First-principles data

* Cd3BiNAs2 [P-6m2], 6 GPa: r2SCAN change in volume -8.123 %
* Sn4GeSeTe4 [R3m], 4.5 GPa: PBE change in volume -9.885 %
* matlockite (PbFCl), 6 GPa: PBEsol change in volume -7.923 %
* Bi2TiAlO6 [P4/mmm], 9 GPa: PBE change in volume -4.447 %